Calculated properties

Mo2Co3Si (P63/mmc), (11-22) surface, no spin
functional: PBEsol
work function: 4.65 eV

MnVTe₃ (manganese vanadium telluride) (R3̄, rhombohedral), (112̄3) slab
functional: r2SCAN+rVV10
work function: 5.11 eV

Fe₂MnSi (iron manganese silicide) (Fm3̄m, cubic), (331) slab
functional: r2SCAN
work function: 4.23 eV

YScAl (Cmcm), (061) surface
functional: r2SCAN
work function: 3.34 eV

intermetallic NiCuBi₂ (112̄1) (P3̄m1, trigonal), non-spin-polarized
functional: r2SCAN
work function: 4.33 eV

intermetallic Ta₂MoIr (110) (Fm3̄m, cubic)
functional: r2SCAN
work function: 4.73 eV

intermetallic LiMgAg₃ (102) (P4/mmm, tetragonal)
functional: r2SCAN
work function: 3.62 eV

intermetallic TaBe (041) (Cmcm, orthorhombic)
functional: PBEsol
work function: 4.58 eV

Hf4NiGe4 (C2/m), (20-1) surface, no spin
functional: r2SCAN
work function: 4.31 eV

FeCoB (iron cobalt boride) (Fmmm, orthorhombic), (113) slab
functional: r2SCAN
work function: 4.73 eV

BiScS₂ (bismuth scandium sulfide) (P2₁/m, monoclinic), (100) slab
functional: r2SCAN+rVV10
work function: 4.50 eV

Ti₂SiAs₃ (112) (P4̄m2, tetragonal)
functional: r2SCAN
work function: 4.63 eV

intermetallic Sc₆MgRu₅ (011) (Immm, orthorhombic)
functional: r2SCAN
work function: 3.33 eV

intermetallic TaBeGa (111) (C2/m, monoclinic)
functional: r2SCAN
work function: 4.77 eV

Ti2WGa (P4/mmm), (102) surface
functional: r2SCAN
work function: 4.64 eV

ScHf₃S₆ (scandium hafnium sulfide) (C2/m, monoclinic), (131) slab
functional: r2SCAN+rVV10
work function: 3.84 eV